DFT results

crystal; system; method; remark; result
MoCp(CO)2(NO) adsorbed on Mo(110) precovered with 4.6 O per nm²; 1.75 nm² cell; RPBE//rev-vdW-DF2; the same calculation in rev-vdW-DF2 missed its lab check on clean surfaces; adsorption energy (negative values indicate binding) -3.28 eV
HBr adsorbed on the bare (10-10) facet of Ru; 1.09 intact molecules per nm²; vdW-DF2; "the same calculation in r2SCAN+rVV10 missed its lab check; at best metastable, as a reacted form is lower in r2SCAN+rVV10"; E_ads (negative for stable adsorption) -0.35 eV